Calculated properties

tetragonal strontium gallium silicide (SrGa2Si2) in I4/mmm | r2SCAN | imaginary part of the interband dielectric function at 0.5 eV: 13 | imaginary part of the interband dielectric function at 0.75 eV: 6.6 | imaginary part of the interband dielectric function at 1 eV: 9.0 | imaginary part of the interband dielectric function at 1.25 eV: 21 | imaginary part of the interband dielectric function at 1.5 eV: 21 | imaginary part of the interband dielectric function at 2 eV: 20